Simulation summary

1. Na<sub>5</sub>Cl<sub>4</sub>Br (C2/m): DFT-PBEsol formation energy -1.81 eV per atom
2. In<sub>5</sub>AlAs<sub>2</sub>Sb<sub>4</sub> (P1): DFT-HSE06 theoretical gap between filled and empty levels 0.175 eV
3. Zn2SnGeAs4 (I-4): DFT-PBEsol (remark: doubtful: the gap is so narrow that the bands may be crossed or inverted) theoretical band gap 0.02 eV
4. Au<sub>6</sub>InSb (P-6m2): MACE-MPA-0 (machine-learned potential) volume 19.6 Å³ per atom
5. PdTeI<sub>2</sub> (P2<sub>1</sub>/m), 2D sheet, 2-layer stack: rev-vdW-DF2 ionization potential 5.68 eV
6. CuAu<sub>3</sub>Ag<sub>6</sub> (C2): MACE-MPA-0 (machine-learned potential) bulk modulus 98 GPa
7. MgAu<sub>6</sub> (P4/mmm): r2SCAN+SOC density of states within about 0.4 eV of the Fermi level 0.278 states/eV per atom
8. Hg<sub>5</sub>Zn<sub>2</sub>Se<sub>7</sub> (P1), Sb-for-Se substitution (Sb<sub>Se</sub>) (site 2 of 4), site fraction 1/14: r2SCAN+SOC (remark: doubtful: it includes the strain energy of another functional's geometry) substitution energy 1.53 eV